Calculated properties

DFT (r2SCAN) run on Sb₂TeSeBr₂ (Pm, no. 6) (remark: doubtful: it includes the strain energy of another functional's geometry) finished: mixing energy relative to SbTeBr and SbSeBr in the P3m1 structure = 2.778 meV per atom